GGA-PBEsol predicts that CaMgPd₂Si₂ in P3̄m1, #164 has a N(E) within ~0.4 eV of EF of 0.415 states/eV per atom.
GGA-PBEsol gives a neutral Ir interstitial in Ir2HgO6 in P-31m (27-atom cell) a N(E) within ~0.4 eV of EF of 0.609 states/eV per atom and a largest on-site spin moment of 0.000 Bohr magnetons.
GGA-PBEsol predicts that iodine substituting for tellurium (I_Te) in Sb₃Sn₄Te in Cmmm, #65 (1 in 4) has a N(E) within ~0.4 eV of EF of 0.475 states/eV per atom.
r²SCAN+SOC predicts that molybdenum substituting for tungsten (Mo_W) (site 1 of 3) in N₄VW₃ in Pmm2, #25 (1 in 12) has a N(E) within ~0.4 eV of EF of 0.510 states/eV per atom.
HSE gives a neutral Ti-on-Sn antisite in TiPt6Sn in P4/mmm (32-atom cell) a N(E) within ~0.4 eV of EF of 0.261 states/eV per atom.
optB88-vdW predicts that silver substituting for palladium (Ag_Pd) in O₂PbPd in Imma, #74 (1 in 8) has a N(E) within ~0.4 eV of EF of 0.233 states/eV per atom.
rVV10 gives Fe₄MnSi₇ in I4/mmm, #139 (middle pair) a N(E) within ~0.4 eV of EF of 0.434 states/eV per atom, a spin polarisation in the vicinity of the Fermi level of 18.31 %, a net spin magnetization integrated over the cell of 7.915 Bohr magnetons and a largest on-site spin moment of 3.074 Bohr magnetons.
vdW-DF predicts that AuH₃Ti₃ in Pm3̄n, #223 has a N(E) within ~0.4 eV of EF of 0.563 states/eV per atom.
HSE03 predicts that InNi₅Sn₂ in Cmmm, #65 has a N(E) within ~0.4 eV of EF of 0.425 states/eV per atom.
HSE03 gives NiRuScSi₂ in I4̄m2, #119 a N(E) within ~0.4 eV of EF of 0.340 states/eV per atom.
SOGGA predicts that CLu₈NO₆ in Fm3̄m, #225 has a N(E) within ~0.4 eV of EF of 0.271 states/eV per atom.
HSE predicts that a neutral oxygen interstitial (Oᵢ) in As₄Sc₅Se in Immm, #71 (30-atom cell) has a N(E) within ~0.4 eV of EF of 0.112 states/eV per atom.
r²SCAN predicts that neutral antisite magnesium on the cobalt sublattice (Mg_Co) in CCo₂MgRu in P4/mmm, #123 (30-atom cell) has a N(E) within ~0.4 eV of EF of 0.575 states/eV per atom, a spin polarisation in the vicinity of the Fermi level of -51.15 %, a net spin magnetization integrated over the cell of 9.904 Bohr magnetons and a largest on-site spin moment of 1.324 Bohr magnetons.
vdW-DF-cx predicts that Cd substituting for Mg in Mg2Rh2Al in P4/mbm (1 in 12) has a N(E) within ~0.4 eV of EF of 0.274 states/eV per atom.
r²SCAN predicts that neutral antisite copper on the hafnium sublattice (Cu_Hf) in As₂Cu₂Hf in P3̄m1, #164 (30-atom cell) has a N(E) within ~0.4 eV of EF of 0.272 states/eV per atom.
HSE predicts that palladium substituting for rhodium (Pd_Rh) (site 2 of 2) in AgLa₈Rh₅ in I4̄, #82 (1 in 10) has a N(E) within ~0.4 eV of EF of 0.543 states/eV per atom.